First-principles data

optB88-vdW on rev-vdW-DF2 geometries gives an ordered monolayer of the alkyne C20H38 (R-C≡CH → RCC* + ½ H2, R = octadecyl) on clean copper (100) surface (4.51 molecules/nm², 2 per cell) (remark: not checked against measurements; noisy by about 0.05 eV) a work function of the uncoated surface of 4.83 eV.

optB88-vdW on rev-vdW-DF2 geometries gives an ordered monolayer of the carboxylic acid C19H38O2 (R-COOH → RCOO* + ½ H2, R = octadecyl) on bare Ir(111) (4.49 molecules per nm², 2 per cell) (remark: not checked against measurements; noisy by about 0.05 eV) a work function of the uncoated surface of 5.77 eV.

rev-vdW-DF2 predicts that an ordered monolayer of the carboxylic acid C11H5F17O2 (R-COOH → RCOO* + ½ H2, R = 1H,1H,2H,2H-perfluorodecyl) on clean molybdenum (110) surface (3.58 molecules/nm², 1 per cell) (remark: not checked against measurements) has a work function of the uncoated surface of 4.86 eV.

r2SCAN+rVV10 on rev-vdW-DF2 geometries predicts that an ordered monolayer of the thiol C2H6S (R-SH → RS* + ½ H2, R = ethyl) on clean silver (111) surface (3.97 molecules/nm², 2 per cell) (remark: not checked against measurements) has a work function of the uncoated surface of 4.55 eV.